Calculated properties

r²SCAN gives an In atom (with a share of the trapped electrons; neighbours O at 2.11, 2.21 and 2.39 Å; nearest metal Ga at 2.97 Å; 1.5 Å from the defect) at an O vacancy (charge 0; the missing O was bonded to 1 In, 1 Ga and 2 Zn; nearest metals In at 1.5 Å, Ga at 1.8 Å, Zn at 2.2 Å, Zn at 2.7 Å and Ga at 3.5 Å) in amorphous phase of InGaZnO4 (3 K/ps quench) (remark: a learned potential made the glass; includes a lasting rearrangement of the glass) a gain of s electrons in the atom's sphere (relative to the same atom without the defect) of 0.23.